Al(C2H5)3 adsorbate on Al-terminated Al3Ta(110) bearing 7.2 Cl atoms nm⁻², lateral cell area: 1.4 nm²
functional: optB88-vdW//rev-vdW-DF2
remark: the same calculation in rev-vdW-DF2 missed its lab check on clean surfaces; the surface itself rearranges; the layer rearranges into a lower form than its reference; an adsorbed state may be short-lived; it may split as it lands; may include a further rebuilding of the surface; it binds differently on the clean surface
change in adsorbate binding energy from the clean surface (positive = weakened, negative = strengthened): 0.39 eV

bare cubic TaN(100), distorted, surface Ta atom (bonded to 5 N, and to N of the adsorbate; 0.6 Å below the adsorbate-free surface's top heavy atom) beside intact adsorbed NMe3, coverage 0.65 per nm²
functional: RPBE ΔSCF on r2SCAN+rVV10 geometries
remark: its lab check passed, but had no case like this; the thin slab distorts; the surface is metastable, as it has a lower form; the slab is probably too thin, so it may be 0.4 eV off; its calibration, in a metal, may not carry over
Ta 4f7/2 BE (vs. E_F, one-point calibration to experiment): 23.79 eV

HfO2 [Pca21], Si on Hf's site next to Ti on Hf's site, charge -1, C1 symmetry
functional: RPBE at r2SCAN's lattice
average Si–O bond length (3 bonds of the defect Si, 96-site supercell, single k-point): 1.793 Å

substitutional Mn (Si site) at the (101) twin boundary of NiSi in the MnP structure, 1.98 solutes per nm² of boundary
functional: LDA + Landauer transport
remark: the same calculation in r2SCAN missed its lab check on pure metals' clean boundaries; a lower structure may exist; what a magnetic solute adds depends strongly on the functional; may not be converged
solute-induced increase in specific grain boundary resistance: 0.72 fΩ m²
area-specific resistance: 2.30 fΩ m²
average electron reflection coefficient: 59.4 %
G/A (Landauer): 0.2582 ×10¹⁵ S/m²